Calculated properties

Crystal, Case, Theory, Remark, ΔE‡ relative to the separated reactants [eV], Reaction barrier from the adsorbed state [eV]
W(110) (clean surface), "reaction [C4H9S]* + Mo(MeCp)(CO)2(NO) → MeCp* + [C4H9S]Mo(CO)2(NO) (Mo(MeCp)(CO)2(NO) = dicarbonyl(methylcyclopentadienyl)(nitrosyl)molybdenum) at a full inhibitor layer of butanethiol (bound by BuSH → C4H9S* + ½ H2; 6.1 per nm²), less one molecule per cell,, 1.48 nm² of surface per supercell", optB88-vdW//r²SCAN+rVV10, "not checked against measurements; from a constrained structure, not a true saddle; the reference layer relaxed to a lower form", 2.61, 3.45